First-principles data

hybrid DFT (HSE06) gives the CdFrP(100) surface in P4/nmm, No. 129 (film thickness 20.2 Å) a mean distance to the nearest neighbour of 2.983 Å, a distance between the film's outermost nuclei of 18.78 Å and a shortest distance between two atoms of 2.526 Å.
DFT (PBEsol) gives BiCuO3 in Pnma, No. 62 an elastic Debye temperature of 297.8 K.
hybrid DFT (HSE06) gives Mg8CaSrGe6 in I4/mmm, No. 139 a density of states within about 0.4 eV of the Fermi level of 0.124 states/eV per atom.
DFT (LDA) gives the (001) surface of Ag4SnSe5 in I4/m (10.9 Å film) (remark: doubtful: it includes the strain energy of another functional's geometry) a surface energy of 0.5 J/m².
GW (G₀W₀@HSE06) predicts that a Cd atom occupying a Si lattice site (Cd_{Si}) in β-yttrium disilicate in C2/m, No. 12 (on 1 of 6 sublattice sites) (remark: doubtful) has a calculated widest gap near the Fermi level of 3.242 eV.
r2SCAN+D3(BJ)-ATM gives the neutral In vacancy (V_{In}) (site 1 of 2) in Al4In3ScN8 in C2, No. 5 (supercell of 32 atoms) (remark: doubtful: the cell, or its vacuum, may be too small for this result) a net spin moment of the cell of 1 μB and a largest spin moment on one atom of 0.640 μB.
mTASK predicts that a neutral As vacancy (site 2 of 2) in InGa7P6As2 in Cm (32-atom cell) has a calculated widest gap near the Fermi level of 0.438 eV and a calculated gap between filled and empty levels of 0.000 eV.
DFT (r2SCAN) gives Sc5AsTe5 in C2/m, No. 12 a lattice constant a of 12.94 Å, a lattice constant b of 5.806 Å and a lattice constant c of 8.165 Å.
DFT (r2SCAN) predicts that a neutral Sb-on-S antisite defect (Sb_{S}) (next to 2 Sb and 1 Y) in YK2SbS4 in P2/m, No. 10 (32-atom host supercell, chemical potentials taken from the elemental phases) has a formation energy of 3.0 eV.
DFT (r2SCAN) gives the neutral Zn vacancy (V_{Zn}) (site 1 of 4) in Zn8ScMg3 in P3m1, No. 156 (supercell of 36 atoms) a mean outward shift of the defect site's first shell of neighbours of -0.056 Å and a largest shift of a host atom of 0.103 Å.
hybrid DFT (HSE06) gives a neutral O interstitial in Sr2ScRuO6 in R-3 (30-atom cell, from the pure elements) (remark: not the ground state; doubtful: it includes the strain energy of another functional's geometry) a formation energy of 1.6 eV.
PET-OMat-S (machine-learned potential) gives a neutral B interstitial (B_{i}) in Al2ScB3N6 in Cm, No. 8 (36-atom host supercell, chemical potentials taken from the elemental phases) (remark: doubtful: the cells may differ in a second way, such as a distortion that only some of them made, so their differences needn't come from the stated change) a formation energy of 0.1 eV.
hybrid DFT (HSE06) predicts that the (100) surface of Rh2Pd in I4/mmm (8.1 Å film) has a calculated band gap of 0.0 eV.
SOGGA predicts that the Sn5Pd2La4(110) surface in C2/m, No. 12 (film thickness 12.9 Å) has a density of states within about 0.2 eV of the Fermi level of 0.717 states/eV per atom.
r2SCAN+rVV10 predicts that a neutral Fe-on-Rh antisite defect (Fe_{Rh}) (site 2 of 5) in Rh14FeCr in P4/mmm, No. 123 (supercell of 32 atoms) has a density of states within about 0.4 eV of the Fermi level of 1.121 states/eV per atom, a spin polarisation near the Fermi level of 12.88 %, a net spin moment of the cell of 13.66 μB and a largest spin moment on one atom of 3.432 μB.
hybrid DFT (HSE06) gives the Ni4Pt4Co(100) surface in I4/mmm, No. 139 (film thickness 11.9 Å) a density of states within about 0.2 eV of the Fermi level of 0.281 states/eV per atom, a spin polarisation near the Fermi level of -15.60 % and a largest spin moment on one atom of 2.458 μB.
DFT (r2SCAN) predicts that the indium(I) selenide(110) surface in C2/m, No. 12 (film thickness 7.8 Å) has a density of states within about 0.2 eV of the Fermi level of 0.227 states/eV per atom.
DFT (r2SCAN) gives the Ga3Ag3Ca(010) surface in P2_1/m, No. 11 (film thickness 4.4 Å) a work function of 4.0 eV.
mBJ predicts that a neutral Li interstitial (Li_{i}) in SrGeN2 in P2_1/c, No. 14 (supercell of 32 atoms) has a calculated widest gap near the Fermi level of 1.624 eV and a calculated gap between filled and empty levels of 1.338 eV.
MEAM (force field) gives FeCo8 in I4/mmm a shear modulus (Hill average) of 84.04 GPa, a Young's modulus (Hill average) of 221.5 GPa, an elastic constant C11 of 336.6 GPa, an elastic constant C12 of 106.0 GPa, an elastic constant C13 of 164.8 GPa and an elastic constant C33 of 277.9 GPa.
DFT (LDA) gives the Al3In2PdY3(10-10) surface in P-62m, No. 189 (film thickness 12.3 Å) a density of states within about 0.2 eV of the Fermi level of 0.638 states/eV per atom.
DFT (PBEsol) gives Al2Rb2SeS3 in P1, No. 1 an onset of strong absorption (10 per μm) of 4.142 eV, a reflectance at 589 nm of 13.82 %, a refractive index at 589 nm of 2.184, an extinction coefficient at 589 nm of 0.000, a refractive index at 193 nm of 2.323 and an extinction coefficient at 193 nm of 1.668.
SevenNet-l3i5 (machine-learned potential) gives a Pt atom occupying a Pd lattice site (Pt_{Pd}) (12-fold site) in AgPd5Si in P4/mmm, No. 123 (on 1 of 20 sublattice sites) a substitution energy of 0.3 eV.
vdW-DF gives MoTa2Zr2C5 in Cm, No. 8 a density of states within about 0.4 eV of the Fermi level of 0.315 states/eV per atom.
r2SCAN+SOC predicts that Sc3TiIr4 in P4/mmm has a density of states within about 0.4 eV of the Fermi level of 0.461 states/eV per atom.
DFT (PBEsol) gives the neutral Sn vacancy (V_{Sn}) in SnSi5C6 in Pmm2, No. 25 (supercell of 48 atoms) a net spin moment of the cell of 2 μB and a largest spin moment on one atom of 0.444 μB.
r2SCAN+rVV10 predicts that Mn9Si2Ge in P-3m1, No. 164 has a density of states within about 0.4 eV of the Fermi level of 0.787 states/eV per atom, a spin polarisation near the Fermi level of -18.74 %, a largest spin moment on one atom of 2.965 μB and an energy of mixing from Mn3Ge and Mn3Si in the Pm-3m structure of 10.78 meV/atom.
DFT (PBEsol) predicts that a (010)-oriented film of Sc3Sb2Te (parent-cubic {110} orientation, thickness of about 12 Å, with replacement of the outermost antimony by niobium) has a density of states within about 0.2 eV of the Fermi level of 1.487 states/eV per atom.
hybrid DFT (HSE06) gives the (100) surface of Pd2ZnIn2 in P4/mbm (6.9 Å film) (remark: doubtful) a density of states within about 0.2 eV of the Fermi level of 0.370 states/eV per atom.
hybrid DFT (HSE06) predicts that the Co3La3Sb(0001) surface in P6_3/m, No. 176 (film thickness 4.2 Å) has a net magnetic moment of 0.1 μB per atom.
r2SCAN+rVV10 predicts that a Sb atom occupying a Nb lattice site (Sb_{Nb}) in Nb4O5 in P4_2/nmc, No. 137 (on 1 of 16 sublattice sites) (remark: doubtful: a missing or small moment may come from starting with too little spin, or none) has a density of states within about 0.4 eV of the Fermi level of 0.309 states/eV per atom.
DFT (PBEsol) gives the (001) surface of CoCr2Se4 in C2/m (5.4 Å film) (remark: doubtful: the cells may differ in a second way, such as a distortion that only some of them made, so their differences needn't come from the stated change) a mean distance to the nearest neighbour of 2.283 Å and a shortest distance between two atoms of 2.224 Å.